DFT results

[TM] titania(B), uniaxial strain ε = +1% along [010]: strain energy per atom = 0.821 meV/atom, uniaxial stress (tension positive) = 2.481 GPa
[PBEsol+D3(BJ)] ZnSiPSb (Cc), +1.5% biaxial (001) strain at constant perpendicular cell length: strain energy per atom = 5.575 meV/atom, average of the two in-plane principal stresses (tension taken as positive) = 2.448 GPa
[r²SCAN] GaAlPSb (Pmm2), +3% biaxial strain in the (010) plane, other dimensions held: strain energy per atom = 21.11 meV/atom, average of the two in-plane principal stresses (tension taken as positive) = 4.350 GPa
[PET-MAD-S 1.6 (machine-learned potential)] Pb4GeSn3 (Cmm2), +3.6% uniaxial strain along [001]: strain energy per atom = 4.342 meV/atom, uniaxial stress (tension positive) = 1.076 GPa
[PET-OMat-S (machine-learned potential)] Ti3Ag (Pm-3n), -2% biaxial strain in the (001) plane: strain energy per atom = 10.69 meV/atom, average of the two in-plane principal stresses (tension taken as positive) = -5.133 GPa
[PET-MAD-S 1.6 (machine-learned potential)] wurtzite-kesterite silver zinc tin sulfide, under biaxial strain of +0.75% in the (001) plane: strain energy per atom = 0.634 meV/atom, average of the two in-plane principal stresses (tension taken as positive) = 0.569 GPa
[PET-OMat-S (machine-learned potential)] K2BeGeTe4 (I-4), under biaxial strain of +2% in the (001) plane: strain energy per atom = 3.270 meV/atom, average of the two in-plane principal stresses (tension taken as positive) = 0.733 GPa
[LDA] r-boron nitride (R3m), uniaxial strain ε = +1% along [11-20]: strain energy per atom = 2.313 meV/atom, uniaxial stress (tension positive) = 8.665 GPa
[r²SCAN] CdMgSSe (R3m), +1.5% biaxial strain in the (0001) plane, other dimensions held: strain energy per atom = 4.437 meV/atom, average of the two in-plane principal stresses (tension taken as positive) = 1.784 GPa
[r²SCAN] Mg2In3GaO8 (R-3m), -3.6% biaxial (11-20) strain at constant perpendicular cell length: strain energy per atom = 38.00 meV/atom, average of the two in-plane principal stresses (tension taken as positive) = -14.90 GPa
[r²SCAN] Mg2Si2PSbAs2 (C2), under biaxial strain of -1.5% in the (001) plane: strain energy per atom = 3.881 meV/atom, average of the two in-plane principal stresses (tension taken as positive) = -1.725 GPa
[PET-OMat-S (machine-learned potential)] silver monofluoride (AgF) (P63/mmc), under biaxial strain of +2.4% in the (0001) plane: strain energy per atom = 1.556 meV/atom, average of the two in-plane principal stresses (tension taken as positive) = 0.730 GPa
[PET-OMAD-S (machine-learned potential)] lead diselenide (PbSe2) (I4/mcm), uniaxial [100] strain of +1.5%, laterally clamped: strain energy per atom = 1.296 meV/atom, uniaxial stress (tension positive) = 1.017 GPa
[GGA-PBEsol] InAl3P2Sb2 (Cm), under biaxial strain of -1% in the (001) plane: strain energy per atom = 1.755 meV/atom, average of the two in-plane principal stresses (tension taken as positive) = -1.109 GPa
[SCAN+rVV10] ordered Mg0.75Zn0.25O (Cmmm), under biaxial strain of +2% in the (001) plane: strain energy per atom = 8.775 meV/atom, average of the two in-plane principal stresses (tension taken as positive) = 7.558 GPa
[GGA-PBEsol] K2GeCl6 (I4/m), +3% shear, axes [100] and [001]: strain energy per atom = 0.380 meV/atom, shearing stress (τ) = 0.153 GPa
[rVV10] HfSSe (P3m1), under biaxial strain of +1% in the (0001) plane: strain energy per atom = 2.153 meV/atom, average of the two in-plane principal stresses (tension taken as positive) = 1.401 GPa
[r²SCAN] M'-lutetium tantalate, under biaxial strain of +2.4% in the (100) plane: strain energy per atom = 8.652 meV/atom, average of the two in-plane principal stresses (tension taken as positive) = 3.873 GPa
[revTPSS] Li4RaSb2 (R-3m), +1% biaxial strain in the (0001) plane, other dimensions held: strain energy per atom = 1.229 meV/atom, average of the two in-plane principal stresses (tension taken as positive) = 0.763 GPa
[PET-MAD-S 1.6 (machine-learned potential)] Y4Te3S4 (C2/m), +3.6% shear, axes [100] and [010]: strain energy per atom = 2.638 meV/atom, shearing stress (τ) = 0.834 GPa
[GGA-PBEsol] CdZnHg2STe3 (Amm2), under biaxial strain of -2.4% in the (001) plane: strain energy per atom = 5.336 meV/atom, average of the two in-plane principal stresses (tension taken as positive) = -1.198 GPa
[r²SCAN] RbTaF6 (Fm-3m), +3% uniaxial strain along [111], other dimensions held: strain energy per atom = 1.053 meV/atom, uniaxial stress (tension positive) = 0.422 GPa
[PET-OMat-S (machine-learned potential)] CaAuSb (P63mc), uniaxial strain ε = -2.4% along [1-100]: strain energy per atom = 3.755 meV/atom, uniaxial stress (tension positive) = -1.982 GPa
[r²SCAN] MgCu2SnSe4 (I-4), +1.5% shear, axes [110] and [001]: strain energy per atom = 0.542 meV/atom, shearing stress (τ) = 0.481 GPa
[SevenNet-l3i5 (machine-learned potential)] RhCuTe4 (P2/m), +1.6% uniaxial strain along [100], other dimensions held: strain energy per atom = 1.109 meV/atom, uniaxial stress (tension positive) = 0.866 GPa
[SCAN+rVV10] γ-triphosphorus pentanitride (Imm2), uniaxial [100] strain of -3%, laterally clamped: strain energy per atom = 25.14 meV/atom, uniaxial stress (tension positive) = -29.92 GPa
[GGA-PBEsol] Ca2MgN2 (C2/m), under biaxial strain of -1% in the (001) plane: strain energy per atom = 1.681 meV/atom, average of the two in-plane principal stresses (tension taken as positive) = -1.611 GPa
[PET-OMat-S (machine-learned potential)] MgHfPd2 (Fm-3m), under biaxial strain of +3% in the (111) plane: strain energy per atom = 18.25 meV/atom, average of the two in-plane principal stresses (tension taken as positive) = 5.508 GPa
[MACE-MPA-0+D3(BJ) (machine-learned potential)] RbNa2SbO4 (I-42m), under biaxial strain of +3% in the (001) plane: strain energy per atom = 7.838 meV/atom, average of the two in-plane principal stresses (tension taken as positive) = 2.436 GPa
[N12] Ga2AlAs3 (I-4m2), +2% biaxial strain in the (001) plane, other dimensions held: strain energy per atom = 8.055 meV/atom, average of the two in-plane principal stresses (tension taken as positive) = 2.974 GPa
[r2SCAN+D3(BJ)] zinc(II) oxide (ZnO), uniaxial strain ε = +0.5% along [1-100]: strain energy per atom = 0.106 meV/atom, uniaxial stress (tension positive) = 0.582 GPa
[TM] Ga2AlP3 (I-4m2), +1.5% biaxial strain in the (001) plane, other dimensions held: strain energy per atom = 4.709 meV/atom, average of the two in-plane principal stresses (tension taken as positive) = 2.691 GPa